Calculations on P21/c HfO2 with 12.5% of the cations replaced by In and 12.5% by Nb (zero stress, one Hf24In4Nb4O64 special quasirandom structure (SQS)) with r2SCAN+rVV10 yield a mean Born effective charge of In of 3.63 e, a mean Born effective charge of Hf of 5.20 e, a mean Born effective charge of Nb of 6.16 e and a mean Born effective charge of O of -2.56 e. With r2SCAN+rVV10, we obtain for the tetragonal (P42/nmc) phase of HfO2 doped with In on 6.25% of cation sites, with 1.56% of the O sites vacant for charge compensation (Hf30In2O63 SQS supercell, one configuration, matched to the polar phase's (001) plane at -2% biaxial strain, own lowest-energy orientation) (remark: the tetragonal cell is distorted, and is tetragonal only on average) a mean Born effective charge of In of 3.53 e, a mean Born effective charge of Hf of 5.22 e and a mean Born effective charge of O of -2.60 e. Calculations on monoclinic (P21/c) Hf0.5Zr0.5O2 with In on 6.25% of the cation sites and Ta on 6.25% of the cation sites (stress-free, one quasi-random Hf14Zr14In2Ta2O64 cell) with r2SCAN+rVV10 yield a mean Born effective charge of In of 3.68 e, a mean Born effective charge of Hf of 5.19 e, a mean Born effective charge of Zr of 5.26 e, a mean Born effective charge of Ta of 6.28 e and a mean Born effective charge of O of -2.60 e. Calculations on indium and niobium co-doped tetragonal-phase ZrO2 (P42/nmc), at 12.5% and 12.5% of cation sites, respectively (zero stress, one Zr24In4Nb4O64 special quasirandom structure (SQS)) with r2SCAN+rVV10 yield a mean Born effective charge of In of 3.67 e, a mean Born effective charge of Zr of 5.46 e, a mean Born effective charge of Nb of 6.10 e and a mean Born effective charge of O of -2.66 e. With r2SCAN+rVV10, we obtain for the tetragonal (P42/nmc) phase of ZrO2 doped with In on 6.25% of cation sites, with 1.56% of the O sites vacant for charge compensation (Zr30In2O63 SQS supercell, one configuration, matched to the polar phase's (111) plane at -2% biaxial strain, own lowest-energy orientation) a mean Born effective charge of In of 3.65 e, a mean Born effective charge of Zr of 5.39 e and a mean Born effective charge of O of -2.68 e. Calculations on indium and tantalum co-doped tetragonal-phase Hf0.5Zr0.5O2 (P42/nmc), at 3.12% and 3.12% of cation sites, respectively (zero stress, one Hf15Zr15InTaO64 special quasirandom structure (SQS)) with r2SCAN+rVV10 (remark: the cell is held, and may deform if free) yield a mean Born effective charge of In of 3.61 e, a mean Born effective charge of Hf of 5.32 e, a mean Born effective charge of Zr of 5.40 e, a mean Born effective charge of Ta of 6.21 e and a mean Born effective charge of O of -2.67 e. With r2SCAN+rVV10, we obtain for the tetragonal (P42/nmc) phase of Hf0.5Zr0.5O2 doped with In on 12.5% of cation sites, with 3.12% of the O sites vacant for charge compensation (zero stress, one Hf14Zr14In4O62 special quasirandom structure (SQS)) (remark: the cell is held, and may deform if free) a mean Born effective charge of In of 3.56 e, a mean Born effective charge of Hf of 5.25 e, a mean Born effective charge of Zr of 5.35 e and a mean Born effective charge of O of -2.62 e. Calculations on indium and niobium co-doped tetragonal-phase ZrO2 (P42/nmc), at 3.12% and 3.12% of cation sites, respectively (zero stress, one Zr30InNbO64 special quasirandom structure (SQS)) with r2SCAN+rVV10 yield a mean Born effective charge of In of 3.66 e, a mean Born effective charge of Zr of 5.45 e, a mean Born effective charge of Nb of 6.13 e and a mean Born effective charge of O of -2.71 e.